PBEsol on rescaled r2SCAN geometries run on Al (space group Fm-3m), (111) cleavage with H occupying interstitial sites on the fracture plane, 14.52 H per nm² or 1 per primitive cell of the plane, neutral cell, cut between atomic planes 2.30 Å apart (remark: not checked against measurements; the guests by themselves already part the crystal) finished: Griffith work of fracture after relaxation (both fracture surfaces together) = 1.06 J/m^2
DFT-r2SCAN run on Cu (space group Fm-3m), cleavage along the (111) plane, cut between atomic planes 2.06 Å apart (remark: not checked against measurements) finished: relaxed cleavage energy (sum over both faces, 1×1 cell) = 3.14 J/m^2, ideal work of separation W_sep to create two unrelaxed surfaces = 3.15 J/m^2, peak tensile stress in unrelaxed cleavage = 22.4 GPa, opening displacement at peak traction = 0.45 angstrom, rigid decohesion energy per bond crossing the cleavage plane = 0.36 eV